Calculated properties

Formula, System, Theory, Remark, "Monolayer thickness (from the uncoated surface's top atom to the molecules', not counting H) [Å]"
clean Co(0001) single-crystal surface, "ordered monolayer of the phosphonic acid C4H11O3P (R-PO(OH)2 → RPO3H* + ½ H2, R = butyl), coverage 3.17 molecules nm⁻², 1 per surface cell", rev-vdW-DF2, this kind of calculation missed its lab check, 5.3
unmodified HfO2(-111) in the monoclinic phase, "ordered monolayer of the phosphonic acid C4H11O3P (R-PO(OH)2 → RPO3H* + H*, R = butyl, H* on a surface anion), coverage 2.29 molecules nm⁻², 1 per surface cell", rev-vdW-DF2, "this kind of calculation missed its lab check; protons moved, so the layer isn't quite the equation's product", 3.6
clean alpha-Al2O3 (0001), "ordered monolayer of the thiol C6H5F9S (R-SH → RS* + H*, R = 1H,1H,2H,2H-perfluorohexyl, H* on a surface anion), coverage 2.56 molecules nm⁻², 1 per surface cell", rev-vdW-DF2, this kind of calculation missed its lab check, 7.2
clean Cu(111) single-crystal surface, "ordered monolayer of the carboxylic acid C5H10O2 (R-COOH → RCOO* + ½ H2, R = butyl), coverage 5.21 molecules nm⁻², 2 per surface cell", rev-vdW-DF2, this kind of calculation missed its lab check, 7.2
clean Mo(110) single-crystal surface, "ordered monolayer of the phosphonic acid C11H25O3P (R-PO(OH)2 → RPO3H* + ½ H2, R = undecyl), coverage 4.09 molecules nm⁻², 2 per surface cell", rev-vdW-DF2, this kind of calculation missed its lab check, 13.6
clean W(110) single-crystal surface, "ordered monolayer of the thiol C6H6S (R-SH → RS* + ½ H2, R = phenyl), coverage 4.72 molecules nm⁻², 2 per surface cell", rev-vdW-DF2, this kind of calculation missed its lab check, 6.3